[MS2] ZrNi [#187], pressurized to 7.5 GPa (remark: doubtful: it includes the strain energy of another functional's geometry): enthalpy with the P4/nmm phase taken as zero = 192.9 meV atom⁻¹